First-principles data

PBEsol predicts that Hf1 O1 S1 [P4/nmm, #129] (remark: without LO-TO splitting) has a maximum zone-center phonon frequency (no LO-TO splitting) of 595 1/cm.

r²SCAN+rVV10 predicts that Se4 Te2 Ti3 [P3m1, #156] (remark: doubtful: it includes the strain energy of another functional's geometry) has an E_form of -1.2 eV atom⁻¹.

PBEsol gives Co2 Fe3 Pd1 [P2/m, #10] a density of electronic states g(E) within roughly 0.4 eV on either side of the Fermi level of 0.956 states/eV per atom, a spin polarisation of the electronic states near the Fermi level of -61.07 %, a largest normal-mode wavenumber at the simulation cell's Brillouin-zone center of 303.6 1/cm and a maximum site-projected spin moment of 2.827 μ_B.

r²SCAN gives As1 Ga4 N3 [P3m1, #156] a mean atomic volume of 14 Å³ per atom.

PBEsol predicts that Pd3 Sr2 [Immm, #71] has a bulk elastic modulus of 71 GPa.

HISS+SOC gives As1 Bi1 Cd1 O6 Sr1 [R3, #146] a calculated band-gap energy of 3.5 eV.

PBEsol predicts that Sr2MgSb2 [Cmc21] (-2.4% uniaxial strain along [001]) (remark: without LO-TO splitting) has a maximum zone-center phonon frequency (no LO-TO splitting) of 252 1/cm.

r²SCAN gives Al2PN [P4/mmm] a D_calc of 3.309 g/cm³, an avg. NN distance r_NN of 2.300 Å, an average distance from N to its 6 nearest neighbors of 2.316 Å and an average distance from P to its 6 nearest neighbors of 2.316 Å.

HSE06 predicts that Hg1 Li2 Se3 Si1 Te1 [Cm, #8] has an E_form of -0.8 eV atom⁻¹.

PET-OMat-S (machine-learned potential) predicts that Ni6 Sn1 Ta1 [P4/mmm, #123] (+2% biaxial strain in the (110) plane) (remark: without LO-TO splitting) has a maximum zone-center phonon frequency (no LO-TO splitting) of 242 1/cm.

GW (G₀W₀@r²SCAN) predicts that Al4Ga4P3As4Sb [Pm] has a calculated band-gap energy of 1.5 eV.

LDA gives Ca1 Mg1 Si3 [Pmn2_1, #31] a mean atomic volume of 22 Å³ per atom.

HSE06 gives C1 N2 Ta6 [P-31m, #162] a calculated band-gap energy of 0.0 eV.

r²SCAN predicts that ZnCd3S2Se2 [R3m] (remark: doubtful: the gap is so narrow that the bands may be crossed or inverted) has a calculated smallest valence-to-conduction band gap at the same k-point of 0.233 eV.

r²SCAN gives H6 Ir1 Na1 Zn1 [F-43m, #216] a directionally averaged hole effective mass (harmonic mean) of 0.779 m_e.

r²SCAN+SOC gives Sc4 Zn1 Zr1 [P4/mmm, #123] a mean atomic volume of 23 Å³ per atom.